First-principles data

Ba$_{7}$CaPb$_{16}$ (Pm) by HSE06 → E$_{mix}$ (ref. BaPb$_{2}$ and CaPb$_{2}$, both Pnma) 0.858 meV/atom
YNi$_{3}$Cu$_{9}$ (P$\bar{1}$), Pd at the Ni position (next to 8 Cu and 2 Ni), 1 in 6 by r2SCAN+rVV10 → density of states within about 0.4 eV of the Fermi energy 0.478 states/eV per atom